Cl occupying the oxygen site in amorphous 5:1:3 In-Ga-Zn oxide, on O site, pre-defect bond distances 2.10 Å to Zn and 2.10/2.12/2.33 Å to In by HISS (remark: a learned potential made the glass; not checked against measurements; one site in one model) → reaction energy ΔE for V_O (charge 0) + ½Cl₂ → filled site (charge +1) with EF at the conduction band minimum (negative if favourable) -1.78 eV, reaction energy ΔE for V_O (charge +2) + ½Cl₂ → filled site (charge +1) with EF at the conduction band minimum (negative if favourable) -2.23 eV
N dopant at the O site of amorphous In-Ga-O with cation ratio In:Ga = 1:1, at the position of a host O atom formerly bound to Ga (1.85 Å), Ga (1.88 Å) and Ga (2.04 Å) by HISS (remark: a learned potential made the glass; not checked against measurements, and a related check on crystals missed; one site in one model) → reaction energy ΔE for V_O (charge 0) + ½N₂ → filled site (charge -1) with EF at the conduction band minimum (negative if favourable) -0.74 eV, reaction energy ΔE for V_O (charge +2) + ½N₂ → filled site (charge -1) with EF at the conduction band minimum (negative if favourable) -1.22 eV
F occupying the oxygen site in underdense a-InGaZnO₄ (ρ = 5.24 g cm⁻³), O site, original bond lengths 1.87 Å (Ga), 2.11 Å (In), 2.15 Å (In) by DD-PBE0 (remark: a learned potential made the glass; not checked against measurements; one site in one model) → reaction energy ΔE for V_O (charge 0) + ½F₂ → filled site (charge +1) with EF at the conduction band minimum (negative if favourable) -3.35 eV, reaction energy ΔE for V_O (charge +2) + ½F₂ → filled site (charge +1) with EF at the conduction band minimum (negative if favourable) -5.03 eV
Cl dopant at the O site of amorphous In-Zn-O with cation ratio In:Zn = 2:1, averaged over sites by r2SCAN meta-GGA (remark: a learned potential made the glass; not checked against measurements) → reaction energy ΔE for V_O (charge +2) + ½Cl₂ → filled site (charge +1) with EF at the conduction band minimum (negative if favourable) -1.43 eV
N on O's site in amorphous In-Zn oxide (In:Zn = 1:1), at an O site originally bonded to Zn at 1.93 Å, Zn at 1.95 Å, In at 2.05 Å, Zn at 2.18 Å by r2SCAN meta-GGA (remark: a learned potential made the glass; not checked against measurements, and a related check on crystals missed; one site in one model; in a larger cell the conduction band may take its electrons) → reaction energy ΔE for V_O (charge 0) + ½N₂ → filled site (charge -1) with EF at the conduction band minimum (negative if favourable) 1.40 eV, reaction energy ΔE for V_O (charge +2) + ½N₂ → filled site (charge -1) with EF at the conduction band minimum (negative if favourable) 2.15 eV
F dopant at the O site of amorphous In-Zn-O with cation ratio In:Zn = 1:5, O site, first-shell Zn at 1.96, 1.99, 2.01 and 2.09 Å in the undefected cell by HSE06 (relaxed in HSE06) (remark: a learned potential made the glass; not checked against measurements; one site in one model) → reaction energy ΔE for V_O (charge 0) + ½F₂ → filled site (charge +1) with EF at the conduction band minimum (negative if favourable) -4.41 eV, reaction energy ΔE for V_O (charge +2) + ½F₂ → filled site (charge +1) with EF at the conduction band minimum (negative if favourable) -3.84 eV
F occupying the oxygen site in amorphous 1:1:4 In-Ga-Zn oxide, at an O site with original bond lengths of 1.85 and 1.85 Å (Ga–O) and 1.92 Å (Zn–O) by DD-PBE0 (remark: a learned potential made the glass; not checked against measurements; one site in one model) → reaction energy ΔE for V_O (charge 0) + ½F₂ → filled site (charge +1) with EF at the conduction band minimum (negative if favourable) -4.11 eV, reaction energy ΔE for V_O (charge +2) + ½F₂ → filled site (charge +1) with EF at the conduction band minimum (negative if favourable) -5.16 eV
N on O's site in amorphous Ga-Zn oxide (Ga:Zn = 1:5), at an O site originally bonded to Ga at 1.82 Å, Zn at 1.94 Å, Zn at 2.07 Å, Zn at 2.11 Å by HISS (remark: a learned potential made the glass; not checked against measurements, and a related check on crystals missed; one site in one model; includes a lasting rearrangement of the glass) → reaction energy ΔE for V_O (charge 0) + ½N₂ → filled site (charge -1) with EF at the conduction band minimum (negative if favourable) -0.30 eV, reaction energy ΔE for V_O (charge +2) + ½N₂ → filled site (charge -1) with EF at the conduction band minimum (negative if favourable) -1.79 eV
N occupying the oxygen site in amorphous 2:1:1 In-Ga-Zn oxide, at an O site with original bond lengths of 1.83 and 1.84 Å (Ga–O) and 2.03 Å (Zn–O) by HISS (remark: a learned potential made the glass; not checked against measurements, and a related check on crystals missed; one site in one model) → reaction energy ΔE for V_O (charge 0) + ½N₂ → filled site (charge -1) with EF at the conduction band minimum (negative if favourable) -0.44 eV, reaction energy ΔE for V_O (charge +2) + ½N₂ → filled site (charge -1) with EF at the conduction band minimum (negative if favourable) -0.29 eV
N dopant at the O site of amorphous In-Ga-O with cation ratio In:Ga = 1:2, at an O site with original bond lengths of 1.84 and 1.88 Å (Ga–O) and 2.17 Å (In–O) by HSE06 (relaxed in HSE06) (remark: a learned potential made the glass; not checked against measurements, and a related check on crystals missed; one site in one model) → reaction energy ΔE for V_O (charge 0) + ½N₂ → filled site (charge -1) with EF at the conduction band minimum (negative if favourable) -0.44 eV, reaction energy ΔE for V_O (charge +2) + ½N₂ → filled site (charge -1) with EF at the conduction band minimum (negative if favourable) 0.87 eV
F on O's site in amorphous In-Ga-Zn oxide (In:Ga:Zn = 5:1:6), at an O site originally bonded to Zn at 2.02 Å, Zn at 2.03 Å, In at 2.17 Å, In at 2.19 Å by HISS (remark: a learned potential made the glass; not checked against measurements; one site in one model) → reaction energy ΔE for V_O (charge 0) + ½F₂ → filled site (charge +1) with EF at the conduction band minimum (negative if favourable) -5.03 eV, reaction energy ΔE for V_O (charge +2) + ½F₂ → filled site (charge +1) with EF at the conduction band minimum (negative if favourable) -4.87 eV
F on O's site in amorphous In-Ga-Zn oxide (In:Ga:Zn = 10:1:1), at an O site originally bonded to Zn at 1.97 Å, In at 2.13 Å, Ga at 2.15 Å, In at 2.21 Å by DD-PBE0 (remark: a learned potential made the glass; not checked against measurements; one site in one model) → reaction energy ΔE for V_O (charge +2) + ½F₂ → filled site (charge +1) with EF at the conduction band minimum (negative if favourable) -4.34 eV